At the HSE06 level, BaSr2Mg3O6 [C2] shows an average electron effective mass of 0.41 m₀.
At the r2SCAN+D3(BJ) level, SnPt2S3Se3 [P3m1] (-0.8% equibiaxial strain in (0001)) shows a calculated minimum vertical band gap of 1.141 eV.
At the r2SCAN level, RbAgCdS2 [P2/c] shows a reciprocal of the direction-averaged inverse hole effective mass of 0.954 m₀.
At the PBEsol level, K2SrO2 [P-3m1] shows a cell volume per atom of 23.9 A^3/atom.